| compound | space group | case | theory | E_strained − E_unstrained [meV per atom] | mean biaxial stress (tension positive) [GPa] |
|---|---|---|---|---|---|
| Ge5SiN8 | Pm, #6 | ε_biax = -3.6% in the (001) plane | PET-OMat-S (machine-learned potential) | 37.28 | -13.91 |
| w-BN | P63mc, #186 | ε_biax = +1.6% in the (11-20) plane | PET-OMAD-S (machine-learned potential) | 8.613 | 14.27 |